First-principles data

| Formula | Symmetry | Case | Functional | Formation energy E_f [eV] |
|---|---|---|---|---|
| HfZrPd₄In₂ | P6̄m2 | neutral In_Pd center (next to 3 Hf, 3 In, 4 Pd and 1 Zr), 32-atom host supercell, chemical potentials taken from the elemental phases | DFT-PBEsol | 0.96 |
| Na₂BiInSe₄ | P2/m | neutral Na_In center, 32-atom host supercell, chemical potentials taken from the elemental phases | r²SCAN+D3(BJ) | 1.04 |
| C2BiO3 | C2/m | neutral O vacancy (1-fold site), 36-atom cell, from the pure elements | rev-vdW-DF2 | 3.98 |
| Zr4GaPN2 | P-6m2 | neutral Ga-on-N antisite, 32-atom cell, from the pure elements | PET-OMAD-S (machine-learned potential) | 5.36 |